DFT results

| Compound | Symmetry | System | Method | Remark | net magnetization [μ_B/atom] |
|---|---|---|---|---|---|
| Rb₃ReH₆ | Fm-3m | - | GGA-PBEsol | - | 0.20 |
| Fe₃Ir₂Ni₅ | P3m1 | uniaxially strained by +3% along [0001], zero transverse strain | GGA-PBEsol | - | 1.06 |
| MnInF₆ | R-3m | - | optPBE-vdW | - | 0.29 |
| WCo2 | Fd-3m | - | SCAN | - | 1.26 |
| Ti₂FeN | R-3m | - | HSE | - | 0.33 |
| Mn2Fe4PdNi5 | Pmm2 | - | GGA-PBEsol | - | 1.50 |
| Mo2Ag3Co3 | Amm2 | - | OFR2 | doubtful | 0.04 |
| Ba₃V₂O₇ | I4/mmm | ferromagnetic | SCAN+rVV10 | - | 0.17 |
| Fe₃Pd₃Ni₂ | Pmmm | - | WC | - | 1.40 |
| WV₂S₂Se₄ | P3m1 | - | r2SCAN+rVV10 | - | 0.22 |
| BaCaMnCoO₅ | I4/mmm | -1% uniaxial strain parallel to [001] | optPBE-vdW | - | 0.57 |
| TaMoCo₄ | P-3m1 | - | HSE | - | 1.56 |
| NiFe₂TiO₆ | R3 | - | optB88-vdW | - | 0.40 |
| K2PbMnV2O8 | P-3m1 | - | LAK | - | 0.36 |
| beta-oxygen | R-3m | - | TM | - | 1.00 |
| IrCo₅Pt₂ | Amm2 | - | r²SCAN | - | 1.42 |
| LaNi₇O₁₂ | Im-3 | in the unit cell of LuNi₇O₁₂ | GGA-PBEsol | - | 0.19 |
| Tl₄MnSnF₁₂ | R-3m | at 8 gigapascals | HSE | - | 0.17 |
| FeMg6Ge2 | P-62m | -1.5% biaxial strain in the (11-20) plane | BEEF-vdW | - | 0.18 |
| CsPrS₂ | R-3m | - | BEEF-vdW | - | 0.50 |
| BaSrCo₂O₆ | P4/mmm | P4/m starting geometry | GGA-PBEsol | - | 0.52 |
| Ca₂RuAsO₆ | C2/m | - | HSE | - | 0.10 |
| perovskite SrVO₃ | - | - | vdW-DF2 | - | 0.16 |
| Mn5Ir4 | I4/mmm | - | r²SCAN | not the ground state | 1.50 |